Calculations on the reaction Ru(Me-amd)(CO)* → Ru(CO)* + Me-amd* on Ru(10-15) precovered with 11.8 O per nm² (1.35 nm² cell, Me-amd: N,N'-dimethylacetamidinate) with harmonic transition-state theory on RPBE//rev-vdW-DF2 (remark: the saddle has no imaginary mode on a rigid slab; the search may have missed a lower arrangement of the layer; DFT didn't follow the whole path) yield a log10 of the forward rate constant in s⁻¹ (200 °C) of -10.7, a log10 of the forward rate constant in s⁻¹ (300 °C) of -7.0 and a log10 of the forward rate constant in s⁻¹ (400 °C) of -4.3.

Calculations on CH3C(O)2CHC(O)O* + O* -> CH3C(O)2CC(O)O* + OH* on Rh (100) with harmonic transition-state theory on r2SCAN+rVV10//rev-vdW-DF2 (remark: the same calculation in rev-vdW-DF2 missed its lab check on barriers) yield a log10 of the forward rate constant in s⁻¹ (200 °C, per site at unit coverages) of -5.5, a log10 of the forward rate constant in s⁻¹ (300 °C, per site at unit coverages) of -2.3, a log10 of the forward rate constant in s⁻¹ (400 °C, per site at unit coverages) of 0.0 and a log10 of the backward rate constant in s⁻¹ (300 °C, per site at unit coverages) of -1.5.

With harmonic transition-state theory on optB88-vdW//rev-vdW-DF2, we obtain for the reaction cyclo[C(CH2CH3)(O)CHCCCH]* → CH3CH2C(O)CHCCCH* on Ir(100) (remark: the same calculation in rev-vdW-DF2 missed its lab check on barriers) a log10 of the forward rate constant in s⁻¹ (200 °C) of 4.0, a log10 of the forward rate constant in s⁻¹ (300 °C) of 5.7, a log10 of the forward rate constant in s⁻¹ (400 °C) of 6.9 and a log10 of the backward rate constant in s⁻¹ (300 °C) of 0.9.